First-principles data

Q: What does transition-state theory on rev-vdW-DF2//r2SCAN+rVV10 give for the reaction RuO4 → RuO3* + O* at a full inhibitor layer of 1,2,4-triazole (bound by triazole → C2H2N3* + ½ H2; 5.4 per nm²), less one molecule per cell, on bare Cu(111) (1.48 nm² cell, gas at 10 Pa) (remark: not checked against measurements; an unconfirmed saddle; the inhibitors move aside, over an unknown barrier; the product can fall back, so it assumes a further step that takes 1 s; with estimated vibrations)?
A: The log10 of the site-normalized net reaction rate in s⁻¹ at 150 °C, with competing channels neglected is -8.8, the log10 of the site-normalized net reaction rate in s⁻¹ at 250 °C, with competing channels neglected is -7.0 and the log10 of the site-normalized net reaction rate in s⁻¹ at 350 °C, with competing channels neglected is -5.7.

Q: What does r2SCAN+rVV10 give for the removal of one surface atom as SiF4(g) on α-cristobalite SiO2(101) with 4.9 single silanols per nm², after adsorbing 4.9 HF per nm² (1.63 nm² cell) (remark: not checked against measurements; an upper bound)?
A: The removal energy at the easiest site found, with any ligands taken from the surface is 5.04 eV.

Task: estimate the HSE06-D3(BJ)//r2SCAN+rVV10 result for the reaction N-H* + Hf(MeCp)2Me(OMe) → N-Hf(MeCp)2(OMe)* + CH4 (Hf(MeCp)2Me(OMe) = methoxo(methyl)bis(methylcyclopentadienyl)hafnium) at a full inhibitor layer of acetic acid (bound by AcOH + NH2* → C2H3O2* + NH3; 4.3 per nm²) on non-crystalline Si3N4 with 4.3 surface NH2 and 4.3 surface NH per square nanometer (supercell area of 1.16 nm²) (remark: not checked against measurements; a spectator ligand has slipped on or left its metal; its edge-sharing tetrahedra may be unusually reactive; one patch of a glass that a learned potential made; the slab has a lower form).
Answer: transition-state energy referenced to the reactants at infinite separation 1.91 eV, barrier height measured from the adsorbed state 2.78 eV, transition-state energy difference between the inhibited and uninhibited surfaces (inhibited − uninhibited, each at its best site) 1.99 eV, reaction energy with the products still adsorbed, referenced to the separated reactants 0.70 eV and reaction energy from the separated reactants to the separated products -0.21 eV

Task: estimate the HSE06-D3(BJ)//r2SCAN+rVV10 result for the reaction Ge-H* + SiCl4 → Ge-SiCl3* + HCl (ligand exchange on a hydrogen-ended surface) on Ge(100)-(2×1), with one H on each dimer atom (1.28 nm² cell) (remark: not checked against measurements).
Answer: adsorption energy prior to reaction, negative for binding -0.50 eV, reaction energy from separated reactants to separated products 0.00 eV, reaction energy ΔE, separated reactants → adsorbed products (before desorption) -0.19 eV and ΔE_des of the gaseous product 0.19 eV

Q: What does r2SCAN+rVV10 give for H2O adsorbed on a full inhibitor layer of aniline (bound by aniline → C6H6N* + ½ H2; 1.9 per nm²) on clean Ru(0001) (supercell area of 1.57 nm²) (remark: this method missed its lab check on layers' densities and losses)?
A: The adsorption energy of the intact molecule, negative when bound is -0.98 eV.

Task: estimate the ωB97X-D3(BJ) result for gaseous SiF2(NH2)2 (name: diaminodifluorosilane).
Answer: r(Si-F) (center to ligand) 1.597 Å, r(Si-N) (center to ligand) 1.688 Å, F-Si-F bond angle 104 °, smallest angle subtended at silicon by its fluorine and nitrogen neighbours 105 °, θ_max(F–Si–N) 116 ° and N-Si-N bond angle 111 °

Task: estimate the HSE06//r2SCAN+rVV10 result for the removal of one surface atom as CO2(g) on O-covered diamond(100) at 15.8 O atoms/nm², starting from the clean (2×1) symmetric-dimer surface (cell area 1.01 nm²) (remark: not checked against measurements; a rebuilt layer, which a real surface needn't reach; an upper bound; r2SCAN+rVV10's magnetism here may be an artefact).
Answer: removal energy at the easiest site found, with any ligands taken from the surface 3.59 eV

Q: What does r2SCAN+rVV10 give for a Cl atom (in Cl2Si; bonded to Si; one of 2 alike) of reacted SiH2Cl2 (split into Cl2Si (on Co) and 2 × H (on Co)) on bare Co(0001) (coverage 1.19 per nm²) (remark: other products may be lower)?
A: The Cl–Si bond length is 2.06 Å and the z coordinate relative to the highest non-hydrogen atom of the slab without adsorbate is 3.5 Å.